{"compound": "AsTe2", "space_group": "C2/m", "method": "M06-SX", "calculated band gap [eV]": 0.6}
{"compound": "ScAg3As2O8", "space_group": "C2/m", "system": "+0.8% biaxial strain in the (100) plane", "method": "DFT-PBEsol", "strain energy Es [meV/atom]": 0.473, "average in-plane normal stress (+ tensile, − compressive) [GPa]": 0.936}
{"compound": "Al₂Pt₅U", "space_group": "I4/mmm, No. 139", "method": "r²SCAN-L", "DOS within ~0.2 eV of EF [states/eV per atom]": 0.695, "spin polarization ratio near the Fermi energy [%]": 64.18, "largest atomic spin magnetic moment [μ_B]": 2.212}
{"compound": "InGa4P2As3", "space_group": "Imm2", "method": "DFT-r2SCAN", "density [g/cm3]": 4.976, "average nearest-neighbour interatomic distance [Å]": 2.418, "a-axis length [Å]": 3.997, "b-axis lattice constant [Å]": 20.08, "lattice constant c [Å]": 5.657, "As-site bond length averaged over the 4 nearest neighbours [Å]": 2.498}